{"formula": "TiO2 (anatase) (001) surface, clean before treatment, with O loss of 7.0 atoms/nm² compensated by 2 F per lost O", "case": "1.28 nm² surface cell", "xc": "r2SCAN+rVV10", "remark": "from a provisional projection; the starting surface has a lower form", "ICOHP(F-Ti), mean for added F bonded to 1 Ti [eV]": -6.67, "average F–Ti ICOBI of added F atoms coordinated to 1 Ti": 1.00}